1. MnCo2Ge (space group Fm-3m), Ni substituting for Co, 25% Ni: vdW-DF-C09 (remark: doubtful: the average over energy may be far from the value at the Fermi level itself, and can even change the other way) spin polarisation near the Fermi level 1.72 %
2. AgNi (space group P-6m2), (11-20) facet, 4.0 Å slab: DFT-r2SCAN spin polarisation near the Fermi level -60.25 %